{"formula": "second TS in the HF2⁻ cleavage of the Si-C bond of Si(OH)3-CH3 in water (cluster model of low-k organosilicate)", "case": "1 further explicit water, etchant at 1 mol/L, associative path; at this point: Si-C breaks and H transfer", "xc": "ωB97M-V/SMD//B3LYP-D4", "Wiberg index of the scissile Si–C bond to the leaving group": 0.36, "charge of the central Si in Knizia's intrinsic atomic orbital scheme [e]": 1.88, "IAO partial charge of the leaving carbon atom [e]": -0.95}
{"formula": "indium gallium oxide (amorphous, 1 In per 2 Ga)", "case": "Ga atom (bonded to 4 O at 1.80 to 1.91 Å) (the 2nd highest in coupling of 3 such), defect-free, melt-quenched sample 7", "xc": "r2SCAN with semicore states", "remark": "such values missed their lab check; a learned potential made the glass", "gallium-71 quadrupolar coupling C_Q [MHz]": 17.0}
{"formula": "amorphous HfO2 on amorphous InGa3Zn2O8", "case": "In atom (bonded to 5 O at 2.06 to 2.32 Å and 1 N at 2.30 Å; bonded to the added N; 2.0 Å into the amorphous InGa3Zn2O8 from the interface) at an O vacancy with added N (charge +3; spin moment 2 μB; 0.1 Å into the amorphous HfO2 from the interface) in a stack", "xc": "r2SCAN ΔSCF on HSE06 geometries", "remark": "atoms' shifts narrowly missed their lab check; one small model of the interface; the mean of any spin-split line; includes a wider rearrangement of the stack; atoms move off their sites", "In 3d XPS peak shift toward higher binding energy from the average position inside the amorphous InGa3Zn2O8 before the defect is introduced [eV]": 0.56}
{"formula": "α-cristobalite SiO2(101) with 4.9 Q³ silanols/nm²", "case": "surface O atom (bonded to H and Si, and to Ga of the adsorbate; donating an H bond to O; 0.3 Å below the adsorbate-free surface's top heavy atom) beside intact adsorbed GaMe2Cl, surface coverage 0.61 nm⁻²", "xc": "r2SCAN+rVV10", "r(O-H) [Å]": 0.98, "r(O-Si) [Å]": 1.66, "O(surface)-Ga(adsorbate) bond distance [Å]": 2.13, "H-to-acceptor separation in the H bond donated to oxygen [Å]": 2.08}
{"formula": "reaction Si3H8* → SiH3SiH2* + SiH3* on Si-terminated PtSi(011) (axes b < a < c) precovered with 15.8 Si per nm²", "case": "A = 1.58 nm²", "xc": "RPBE//rev-vdW-DF2", "remark": "not checked against measurements; the surface itself rearranges; the layer rearranges into a lower form than its reference; the search may have missed a lower arrangement of the layer", "reaction energy for separately adsorbed reactants and products [eV]": -1.30}
{"formula": "indium zinc oxide (amorphous, 2 In per 1 Zn)", "case": "In atom (bonded to 5 O; 3.43 Å from the defect) at an O vacancy holding one H (charge +1; as H on metal; the missing O was bonded to 3 In; nearest metals In at 2.0 Å, In at 2.3 Å, In at 3.4 Å, In at 3.6 Å and In at 3.8 Å)", "xc": "DFT (r2SCAN)", "remark": "not checked against measurements; a learned potential made the glass; without the cell's charged background, about 0.2 eV higher per unit of positive charge; with the core hole its sign may differ", "In 1s BE shift (initial state only) vs. mean In BE of the defect-free film [eV]": -0.18, "initial-state contribution to the In 1s binding energy shift, referenced to the same atom with no defect present [eV]": -0.07}
{"formula": "monoclinic ZrO2", "sg": "P21/c", "case": "C on O's site next to Ti on Zr's site, in its lowest form at each charge", "xc": "DFT (r2SCAN)", "remark": "not checked against measurements", "lowest principal value of the force dipole tensor at defect charge q = +2, Fermi level at the top of the valence band (positive when it dilates the crystal) [eV]": -7.5, "middle principal elastic dipole moment at charge +2, Fermi level at VBM (sign convention: positive expands the crystal) [eV]": -6.4, "largest principal value of the elastic dipole tensor in charge state +2 with the Fermi level at the VBM (positive for lattice expansion) [eV]": 1.8}
{"formula": "zinc blende ZnO co-doped with 8.33% Li and 8.33% B on the cation sites", "case": "zero external stress, random alloy modelled by one Zn40Li4B4O48 SQS", "xc": "HSE06 on r2SCAN+rVV10 geometries", "remark": "not checked against measurements", "E_VBM − E_VBM(wurtzite), aligned at the anions [eV]": -0.21, "conduction band edge position relative to the wurtzite conduction band edge, aligned at the anions [eV]": -0.06}